Computed values

compound & symmetry & method & remark & maximum zone-center phonon frequency (no LO-TO splitting) [cm⁻¹] \\
\hline
In2Ga2N3As & R3m & PET-OMAD-S (machine-learned potential) & without LO-TO splitting & 620 \\
In$_3$S$_4$ & P$\bar{4}$3m, No. 215 & HSE06 hybrid DFT & without LO-TO splitting & 272 \\